Simulation summary

Crystal  Symmetry  Case  Theory  Remark  Result
Nb2V3Mo  R-3m, no. 166  -3% biaxial strain in the (0001) plane  HSE06  doubtful: the average over energy may be far from the value at the Fermi level itself, and can even change the other way  average DOS within approximately ±0.2 eV of the Fermi level 0.398 states/eV per atom
Hf2VS2Se4  P-3m1  +1.6% uniaxial strain along [0001], other dimensions held  rVV10  -  average DOS within approximately ±0.2 eV of the Fermi level 0.254 states/eV per atom; spin polarisation near the Fermi level 78.20 %; largest local spin magnetic moment μ_spin 1.250 Bohr magnetons; E_strained − E_unstrained 0.684 meV/atom; σ_uniaxial (tensile > 0) 0.595 GPa
Cu3Sn2Sb  P4/mmm, no. 123  -  LDA  doubtful  average DOS within approximately ±0.2 eV of the Fermi level 0.405 states/eV per atom
AlBi2Se4  R-3m  -  rVV10  -  average DOS within approximately ±0.2 eV of the Fermi level 0.412 states/eV per atom